Crystal; Space group; Case; Method; Remark; Result
bare (111)-oriented platinum surface; -; "Cl atom (in Cl3MoO; bonded to Mo) of the adsorbed product of the step MoOCl4 → MoOCl3* + Cl*, 0.94 nm⁻² coverage"; r²SCAN+rVV10; "the program warned about the relaxation's electronic state; the product may have lower forms"; "Cl-Mo bond distance 2.29 angstrom; vertical distance above the highest heavy atom of the adsorbate-free surface 4.2 angstrom"
amorphous InGaO_x (In/Ga = 3/1); -; O atom (bonded to 3 In and 1 Ga at 1.88 to 2.28 Å), quenched sample no. 6, free of defects; LAK on r²SCAN geometries; "such values missed their lab check; a learned potential made the glass"; ¹⁷O QCC (C_Q) -3.24 MHz
amorphous InGaO_x (In/Ga = 1/2); -; "Ga atom (bonded to 4 O; 2.79 Å from the defect) at an O vacancy holding two H (charge +2; as one H on metal and a hydroxyl; the missing O was bonded to 3 Ga; nearest metals Ga at 1.8 Å, Ga at 2.3 Å, Ga at 2.7 Å, Ga at 3.0 Å and Ga at 3.0 Å)"; LAK on r²SCAN geometries; "such values missed their lab check; a learned potential made the glass"; ⁷¹Ga quadrupole coupling constant (C_Q) -19.6 MHz
diffusion of the interstitial H along the coincidence interface of Al3Sc(111) with Ti(0001); -; 1:4 coincidence cell, rotation angle 0°, Ti strained by -1.6% and -1.6%; DFT-r2SCAN; "this method missed its lab check; an idealized interface"; point-defect segregation energy from bulk Al₃Sc (negative if exothermic) -1.48 eV
H-terminated Ge(100)-(2×1) with one H per dimer atom; -; reaction Ge-H* + AlMe3 → Ge-Me* + AlHMe2 (ligand's swap with surface hydrogen), in-plane supercell area 1.28 nm²; rev-vdW-DF2//r²SCAN+rVV10; not checked against measurements; "E_ads before reaction (negative = bound) -0.52 eV; net reaction energy including product desorption, from separated reactants to separated products 0.12 eV; energy of the adsorbed products relative to the separated reactants, before desorption -0.39 eV; energy cost of desorbing the gaseous product from the surface 0.51 eV"
c-In₂O₃; -; (Zn_{In}–N_{O}) defect complex, charge +2, spin 1, on the In site with 6 O at a mean 2.19 Å, about C1 symmetry, nucleus: In with 5 O at 2.09 to 2.18 Å, 2.68 Å from the atom with the most spin; PBEsol on HSE06 geometries; the isotropic part lacks core polarization; "Fermi contact hyperfine parameter a of ¹¹⁵In 4.94 MHz; ¹¹⁵In anisotropic HF coupling A_aniso (A∥ = A_iso + 2A_aniso) 5.39 MHz"
amorphous GaZnO_x (Ga/Zn = 1/2); -; "Ga atom (with a share of the trapped electrons; neighbours O at 1.89, 1.91 and 1.99 Å; nearest metal Zn at 2.37 Å; 4.7 Å from the defect) at interstitial H (charge -1; as a hydroxyl; nearest metals Zn at 2.4 Å, Zn at 2.5 Å, Zn at 2.6 Å, Zn at 2.6 Å and Ga at 3.2 Å)"; DFT-r2SCAN; "such values missed their lab check; a learned potential made the glass; metals trap two of the electrons, and in HSE06 such forms are almost never as stable as charge +1; includes a lasting rearrangement of the glass"; "⁷¹Ga quadrupole coupling constant (C_Q) 24.1 MHz; asymmetry parameter η of the electric field gradient tensor 0.61"
a-Ga₂O₃; -; "Ga atom (bonded to 4 O; 3.80 Å from the defect) (the lower in coupling of 2 such) at interstitial H (charge +1; as a hydroxyl; nearest metals Ga at 2.4 Å, Ga at 2.4 Å, Ga at 2.5 Å, Ga at 2.5 Å and Ga at 2.6 Å)"; DFT-r2SCAN; "such values missed their lab check; a learned potential made the glass"; "⁷¹Ga quadrupole coupling constant (C_Q) 13.8 MHz; asymmetry parameter η of the electric field gradient tensor 0.48"
amorphous InGaO_x (In/Ga = 1/5); -; "In atom (bonded to 6 O; 3.98 Å from the defect) at an O vacancy holding two H (charge +2; as one H on metal and a hydroxyl; the missing O was bonded to 1 In and 2 Ga; nearest metals Ga at 1.8 Å, Ga at 1.9 Å, In at 2.5 Å, Ga at 3.2 Å and Ga at 3.6 Å)"; HSE06 on r²SCAN geometries; "such values missed their lab check, which had only other elements; a learned potential made the glass"; ¹¹⁵In quadrupolar coupling constant C_Q 204 MHz
W(110)/amorphous Al₂O₃/W(110) stack; -; "W atom (bonded to 1 O at 2.16 Å, 8 W at 2.62 to 3.22 Å and 1 Al at 3.06 Å; in the electrode's outer plane) in a stack"; LAK ΔSCF on r²SCAN geometries; "atoms' shifts narrowly missed their lab check; one small model of the interface; the stack has a lower, rebuilt form"; "W 4f7/2 CEBE (zero at EF, scale calibrated to one measured line) 31.25 eV; W 4f CLS vs. mean BE inside the electrode 0.08 eV"
monoclinic HfO2; P21/c; S on O's site next to Sn on Hf's site, charge +2, on the O site with 3 Hf at 2.04 to 2.14 Å; DFT-r2SCAN; -; "Bader atomic charge at a single O site (distance to defect centre: 4.1 Å) -1.28 e; Bader atomic charge at a single O site (distance to defect centre: 4.5 Å) -1.33 e"
gaseous CH2ClCH2Cl; -; name: 1,2-dichloroethane; binary-encounter-Bethe (BEB) theory on G0W0 levels//ωB97X-D3(BJ); not checked against measurements; "electron collisional ionisation rate coefficient in a Maxwellian plasma with kT_e = 2 eV 2e-16 m³/s; electron collisional ionisation rate coefficient in a Maxwellian plasma with kT_e = 3 eV 2e-15 m³/s; electron collisional ionisation rate coefficient in a Maxwellian plasma with kT_e = 5 eV 1.5e-14 m³/s; electron collisional ionisation rate coefficient in a Maxwellian plasma with kT_e = 10 eV 8.2e-14 m³/s"
Ga vacancy containing 3 extra H near the interface of an amorphous Al₂O₃ film on amorphous InGaZnO₄; -; 2.2 Å into the a-InGaZnO₄ from interface 1; DFT-HSE06; one site in one model; "M_tot (spin) for charge state +3 1 μ_B; max. Hirshfeld spin per atom (O, q = +3) 0.50 μ_B"
aqueous-phase scission of the aluminum–nitrogen bond in AlCl₂(H₂O)-NHAl(OH)₂(H₂O) (a molecular model for AlN) by HCl; -; 1 M pre-complexed etchant, +3 explicit H2O, new metal-ligand bond forms first; ωB97M-V/SMD//B3LYP-D4; "this method missed its lab check; includes the metal's uptake of water; the metal may hold too few waters; forms with a further bridge, which can be much lower, were left out"; "electronic energy of the first transition state (Al-Cl bond formation) relative to the separated reactants -81.7 kJ mol⁻¹; ΔE_elec (separated reactants → INT, bond intact, new metal-bound group other than H2O) -98.1 kJ mol⁻¹; electronic energy of TS2 (Al-N bond cleavage) relative to the separated reactants -35.2 kJ mol⁻¹; ΔE_elec of the product complex vs. separated reactants -137.2 kJ mol⁻¹"
SiO₂ on InGaZnO₄ (both amorphous); -; "Si atom (bonded to 3 O at 1.62 to 1.65 Å and 1 Si at 2.39 Å; 1.3 Å from the defect's centre; 3.8 Å into the amorphous SiO2 from the interface) at an O vacancy (charge 0; 3.2 Å into the amorphous SiO2 from the interface) in a stack"; HSE06 ΔSCF; "atoms' shifts narrowly missed their lab check; one small model of the interface; the frozen core made Si's shifts 12% too large in test molecules"; Si 2p core-level shift relative to the same atom in the defect-free structure -0.69 eV
gaseous Fe(C6H6)(C4H6); -; name: (benzene)(butadiene)iron; ωB97M-V//ωB97X-D3(BJ); "not checked against measurements; the double hybrid and the other functionals disagree; the ion is at best metastable"; AEA 0.00 eV